{"formula": "PdPBr", "sg": "#19", "case": "ε_biax = -0.5% in the (100) plane", "xc": "DFT-PBE", "E_strain [meV per atom]": 0.272, "average in-plane stress (tensile positive) [GPa]": -0.378}
{"formula": "Sc5AlN6", "sg": "C2/m", "case": "+0.8% biaxial strain in the (001) plane", "xc": "PET-OMAD-S (machine-learned potential)", "E_strain [meV per atom]": 1.790, "average in-plane stress (tensile positive) [GPa]": 3.322}
{"formula": "Ba4HfO6", "sg": "#167", "case": "+1.5% uniaxial strain parallel to [0001]", "xc": "SevenNet-l3i5 (machine-learned potential)", "E_strain [meV per atom]": 2.178, "uniaxial normal stress (compression negative) [GPa]": 2.440}
{"formula": "fluorite-type CoSi2", "sg": "Fm-3m", "case": "+1.6% biaxial strain in the (001) plane, other dimensions held", "xc": "MACE-MPA-0 (machine-learned potential)", "E_strain [meV per atom]": 8.023, "average in-plane stress (tensile positive) [GPa]": 5.897}